zinc blende ZnO doped with Zr on 4.17% of cation sites, charge-compensated by cation vacancies on 4.17% of cation sites, zero pressure, one Zn₄₄Zr₂O₄₈ SQS by HSE06 on r²SCAN+rVV10 geometries (remark: this method missed its lab check) => theoretical Eg (counting any defect levels) 2.20 eV